r²SCAN predicts that trigonal Rb2CeAs2O6 [No. 164] has a splitting of the top two valence bands of 0.07 eV.
r²SCAN gives monoclinic K2ZnZr2F12·6H2O [No. 14] a splitting of the top two valence bands of 0.00 eV.
r2SCAN+rVV10 predicts that SrGa2Te2Se2 [Cccm] has a splitting of the top two valence bands of 0.15 eV.
r2SCAN+rVV10 gives Mo3Se2S4 [P3m1] a splitting of the top two valence bands of 0.14 eV.
r²SCAN gives LiSGaF (LiSrGaF6) [No. 163] a splitting of the top two valence bands of 0.00 eV.
r2SCAN+rVV10 gives rhombohedral Na2AgYCl6 [No. 146] a splitting of the top two valence bands of 0.00 eV.
r2SCAN+rVV10 gives triclinic Rb4PdP2Se8 [No. 2] a splitting of the top two valence bands of 0.07 eV.
r²SCAN gives RbCO2F [P21/m] a splitting of the top two valence bands of 0.03 eV.